Q: What does PBEsol give for cubic K3Bi [Fm-3m] (+2% uniaxial strain along [110], other dimensions held)?
A: The E_strained − E_unstrained is 1.217 meV per atom and the axial stress under uniaxial loading (tensile positive) is 0.512 GPa.

Task: estimate the PET-OMat-S (machine-learned potential) result for Ni3PtSiGe3 [Pm] ((001) in-plane biaxial strain of -3.6%).
Answer: E_strained − E_unstrained 24.08 meV per atom and mean in-plane stress (negative in compression) -7.561 GPa

Q: What does PET-MAD-S 1.6 (machine-learned potential) give for Zr2Ti2NbN5 [C2/m] (-3% biaxial strain in the (001) plane)?
A: The E_strained − E_unstrained is 27.98 meV per atom and the mean in-plane stress (negative in compression) is -14.56 GPa.

Q: What does rigid-ion Morse (force field) give for SnTiBa2O6 [P4/mmm] (+2% (100) biaxial strain, out-of-plane dimension fixed)?
A: The E_strained − E_unstrained is 12.14 meV per atom and the mean in-plane stress (negative in compression) is 6.894 GPa.

Q: What does WC give for CdZn3O4 [P3m1] (+1.5% biaxial strain in the (0001) plane) (remark: doubtful: it includes the strain energy of another functional's geometry)?
A: The E_strained − E_unstrained is 3.522 meV per atom.

Task: estimate the SevenNet-l3i5 (machine-learned potential) result for Al6PAs3Sb2 [P3m1] (+1.6% (10-10) biaxial strain, out-of-plane dimension fixed).
Answer: E_strained − E_unstrained 5.271 meV per atom and mean in-plane stress (negative in compression) 2.031 GPa

Q: What does PBEsol+D3 give for cadmium monosulfide [P6_3/mmc] (+3% (11-20) biaxial strain, out-of-plane dimension fixed)?
A: The E_strained − E_unstrained is 20.64 meV per atom and the mean in-plane stress (negative in compression) is 5.167 GPa.

Q: What does Tersoff (force field) give for GeSi2 [Cm] (under uniaxial strain of +2% in the [010] direction)?
A: The E_strained − E_unstrained is 3.667 meV per atom and the axial stress under uniaxial loading (tensile positive) is 2.848 GPa.

Q: What does GFN1-xTB (tight binding) give for SnGeSi [P3m1] (under uniaxial strain of +2.4% in the [0001] direction)?
A: The E_strained − E_unstrained is 4.262 meV per atom and the axial stress under uniaxial loading (tensile positive) is 2.183 GPa.

Q: What does PET-OMat-S (machine-learned potential) give for ordered Zr0.5Ti0.5O2 [I-4m2] ((001) in-plane biaxial strain of +1.5%)?
A: The E_strained − E_unstrained is 4.745 meV per atom and the mean in-plane stress (negative in compression) is 3.842 GPa.

Task: estimate the PBE result for W2GaCuO8 [P2] (under uniaxial strain of -3% in the [100] direction).
Answer: E_strained − E_unstrained 5.425 meV per atom and axial stress under uniaxial loading (tensile positive) -4.952 GPa

Q: What does MACE-MPA-0 (machine-learned potential) give for PtSr2O2S2 [Imm2] (+1% [001] uniaxial strain, lateral dimensions fixed)?
A: The E_strained − E_unstrained is 0.753 meV per atom and the axial stress under uniaxial loading (tensile positive) is 1.165 GPa.

Task: estimate the PBEsol result for TiSiC2 [R3m] (under uniaxial strain of +1.2% in the [0001] direction).
Answer: E_strained − E_unstrained 1.648 meV per atom and axial stress under uniaxial loading (tensile positive) 3.933 GPa

Task: estimate the PET-MAD-S 1.6 (machine-learned potential) result for W2Mo3N5 [P-6m2] (+0.8% biaxial strain in the (0001) plane).
Answer: E_strained − E_unstrained 1.936 meV per atom and mean in-plane stress (negative in compression) 3.792 GPa

Q: What does PBE give for TiWTaN3 [Cm] (under uniaxial strain of +1% in the [010] direction)?
A: The E_strained − E_unstrained is 1.574 meV per atom and the axial stress under uniaxial loading (tensile positive) is 5.263 GPa.

Q: What does PBE give for ordered HgS0.5Te0.5 [P3m1] (under uniaxial strain of -2% in the [0001] direction)?
A: The E_strained − E_unstrained is 2.160 meV per atom and the axial stress under uniaxial loading (tensile positive) is -1.068 GPa.

Task: estimate the r²SCAN result for a nanosheet of WSSe (biaxial strain ε_∥ = +2.4%).
Answer: E_strained − E_unstrained 17.72 meV per atom and average in-plane stress σ_2D (+ tensile, − compressive) 3.776 N/m

Q: What does optB88-vdW give for Al2Ru [I4/mmm] ((001) in-plane biaxial strain of +0.5%)?
A: The E_strained − E_unstrained is 0.685 meV per atom and the mean in-plane stress (negative in compression) is 1.488 GPa.

Q: What does PET-OMat-S (machine-learned potential) give for GeC5 [P3m1] ((0001) in-plane biaxial strain of -1.2%)?
A: The E_strained − E_unstrained is 4.226 meV per atom and the mean in-plane stress (negative in compression) is -7.449 GPa.

Task: estimate the PBE result for wurtzite ZnO [P63mc] (-2% uniaxial strain along [0001]).
Answer: E_strained − E_unstrained 2.182 meV per atom and axial stress under uniaxial loading (tensile positive) -2.683 GPa

Task: estimate the PET-OMat-S (machine-learned potential) result for NiCoRuSi6 [P3m1] (under uniaxial strain of -1% in the [11-20] direction).
Answer: E_strained − E_unstrained 0.395 meV per atom and axial stress under uniaxial loading (tensile positive) -0.893 GPa

Q: What does GFN1-xTB (tight binding) give for WS2 [P63/mmc] (+4.5% biaxial strain in the (0001) plane)?
A: The E_strained − E_unstrained is 47.23 meV per atom and the mean in-plane stress (negative in compression) is 9.212 GPa.

Q: What does AM05 give for InCdScO4 [R3m] (+2.4% (0001) biaxial strain, out-of-plane dimension fixed)?
A: The E_strained − E_unstrained is 15.87 meV per atom and the mean in-plane stress (negative in compression) is 7.119 GPa.

Q: What does PET-MAD-S 1.6+D3(BJ) (machine-learned potential) give for zinc telluride [P6_3mc] ((0001) in-plane biaxial strain of -1%)?
A: The E_strained − E_unstrained is 1.939 meV per atom and the mean in-plane stress (negative in compression) is -1.101 GPa.

Q: What does CHGNet 0.3.0 (machine-learned potential) give for Pb2FeNbO6 [P4/mmm] (+2.4% biaxial strain in the (001) plane, other dimensions held) (remark: not the ground state)?
A: The E_strained − E_unstrained is 15.96 meV per atom and the mean in-plane stress (negative in compression) is 7.382 GPa.

Task: estimate the GFN1-xTB (tight binding) result for In4P3As [Amm2] (+1.5% shear strain between [100] and [001]).
Answer: E_strained − E_unstrained 0.529 meV per atom and σ_shear 0.433 GPa

Q: What does PET-MAD-S 1.6 (machine-learned potential) give for MoW2Si6 [C222] ((001) in-plane biaxial strain of +2.4%)?
A: The E_strained − E_unstrained is 17.86 meV per atom and the mean in-plane stress (negative in compression) is 8.536 GPa.

Task: estimate the SevenNet-0 (machine-learned potential) result for ordered HgSe0.4Te0.6 [C2] ((001) in-plane biaxial strain of -1.5%).
Answer: E_strained − E_unstrained 1.455 meV per atom and mean in-plane stress (negative in compression) -0.448 GPa

Q: What does EAM (force field) give for Pb2Mo [P6_422] (under uniaxial strain of -0.75% in the [1-100] direction)?
A: The E_strained − E_unstrained is 0.381 meV per atom and the axial stress under uniaxial loading (tensile positive) is -0.646 GPa.

Q: What does PBEsol give for a sheet of BiSbTe3 (+0.5% biaxial strain in its plane)?
A: The E_strained − E_unstrained is 0.356 meV per atom and the average in-plane stress σ_2D (+ tensile, − compressive) is 0.366 N/m.

Task: estimate the PBE+rVV10L result for 2H-tungsten(IV) telluride [P6_3/mmc] ((0001) in-plane biaxial strain of -4.5%).
Answer: E_strained − E_unstrained 54.63 meV per atom and mean in-plane stress (negative in compression) -8.239 GPa

Task: estimate the GFN1-xTB (tight binding) result for B20 cobalt monosilicide ((111) in-plane biaxial strain of +0.5%).
Answer: E_strained − E_unstrained 0.495 meV per atom and mean in-plane stress (negative in compression) 1.385 GPa